First-principles data

crystal, space group, method, result
benitoite-type KCaP3O9, -, r2SCAN shifted to the HSE06 gap, static refractive index n(0) 1.52; high-frequency dielectric constant 2.32; refractive index at 589 nm 1.53; Δn (long-wavelength limit) 0.025; optical birefringence at 589 nm 0.027; Abbe value 82
triclinic Tl2PbMnCl6, No. 2, r2SCAN+U+rVV10, magnitude of m_s(Mn) with SOC 4.46 Bohr magnetons